DFT results

trigonal Ga2YN3 (space group P3m1, no. 156), point defect Zn_{Ga} (site 2 of 2), 1/8 substitution by r²SCAN+rVV10 → energy of substitution 2.40 eV